Simulation summary

Ru3Al2B2 (Cmmm), r2SCAN structure, axes c < a < b / HSE06 / ballistic conductance per unit area across the (001) plane 0.560 ×10¹⁵ S/m² / ballistic conductance per unit area across the (100) plane 0.494 ×10¹⁵ S/m² / ballistic conductance per unit area across the (010) plane 0.303 ×10¹⁵ S/m² / ballistic conductance per unit area across the (110) plane 0.488 ×10¹⁵ S/m² / ballistic conductance per unit area across the (101) plane 0.531 ×10¹⁵ S/m² / ballistic conductance per unit area across the (011) plane 0.558 ×10¹⁵ S/m²
bare TiN(100) surface, full inhibitor layer of 3-hexyne (bound by hexyne → C6H9* + ½ H2), 2.8 molecules per nm² in a 1.78 nm² surface cell / r²SCAN+rVV10 (remark: its electronic state is in doubt) / electron work function 3.19 eV
the aqueous cleavage of the Si-N bond of Si(NHSiH3)3-NH2 (a cluster model of silicon nitride) by water (helped by H3PO4), 3 further explicit waters, etchant at 1 mol/L, associative path / ωB97M-V/SMD//B3LYP-D4 (remark: this method missed its lab check; the change with temperature is unreliable; ωB97M-V's Si-N barriers are far below those from measured etch rates) / Gibbs free energy of activation ΔG‡ at 80 °C for the greatest climb from the reactants or any previously reached minimum 54.6 kJ mol⁻¹ / base-10 logarithm of the per-bond Eyring rate in s⁻¹ at 80 °C and an etchant concentration of 1 mol L⁻¹ 4.8 / Gibbs free energy of activation ΔG‡ at 160 °C for the greatest climb from the reactants or any previously reached minimum 57.4 kJ mol⁻¹ / base-10 logarithm of the per-bond Eyring rate in s⁻¹ at 160 °C and an etchant concentration of 1 mol L⁻¹ 6.0
Al<sub>0.67</sub>Sc<sub>0.33</sub>N:Ca,O (layered hexagonal, planarity enforced, Ca = 2.08% of cations, O = 2.08% of anions), zero stress, one Al<sub>31</sub>Sc<sub>16</sub>CaN<sub>47</sub>O special quasirandom structure (SQS) / r2SCAN (remark: the same calculation in HSE06 missed its lab check) / theoretical E<sub>gap</sub> (counting any defect levels) 1.99 eV
•Si≡(Ge,O,Si) dangling bond near the interface of the HfO<sub>2</sub>/SiO<sub>2</sub>/Si<sub>0.75</sub>Ge<sub>0.25</sub>(001) stack with the Si<sub>0.75</sub>Ge<sub>0.25</sub> strained to Si, 0.6 Å into the Si0.75Ge0.25 from interface 1, the upper (001) face of Si0.75Ge0.25 against SiO2, total charge 0, reaction: Si• + H2 → Si-H + H / HSE06 (remark: one path at one site in one model; the released atom ends up bonded, not free; this method missed its lab check) / IS energy referenced to the separated reactants, neutral dangling bond and gas-phase H<sub>2</sub> 0.15 eV / energy of the transition state with respect to the neutral dangling bond plus free H<sub>2</sub> 1.01 eV / energy of the final state with respect to the neutral dangling bond plus free H<sub>2</sub> 0.16 eV / reaction energy from isolated reactants to isolated products 1.02 eV
monoclinic HfO<sub>2</sub>, substitutional lead on the hafnium site, charge -2, atom: Hf with 7 O at 1.95 to 2.26 Å, 4.0 Å from the defect / r²SCAN ΔSCF (remark: such values missed their lab check, which had only other elements; the frozen core may make Hf's shifts 10 to 20% too large) / Hf 4f core-level shift relative to the perfect crystal -0.62 eV / initial-state component of the hafnium 4f XPS chemical shift, referenced to the defect-free host -0.55 eV / final-state term of the Hf 4f CLS (referenced to the defect-free bulk) -0.07 eV
gaseous Mo(CO)(PMe3), name: carbonyl(trimethylphosphine)molybdenum / B2GP-PLYP-D3(BJ)//ωB97X-D3(BJ) (remark: not checked against measurements; spin-contaminated) / vertical IE 6.13 eV / adiabatic ionization energy (AIE) 5.67 eV / electron affinity at the fixed neutral geometry 0.53 eV
α-Al<sub>2</sub>O<sub>3</sub> (R-3c, No. 167), substitutional tin on the aluminum site, charge 0, spin 1/2, about C3 symmetry, nucleus: O with 4 Al at 1.86 to 2.01 Å, 3.2 Å from the atom with the most spin, mean of 3 alike / DD-PBE0 on HSE06 geometries (remark: this charge is never the stable one) / ¹⁷O A<sub>iso</sub> -7.37 MHz / anisotropic ¹⁷O hyperfine coupling constant b (A∥ = a + 2b) -1.05 MHz / C<sub>Q</sub>(¹⁷O) 2.19 MHz / Voronoi spin population of the atom 0.013 electrons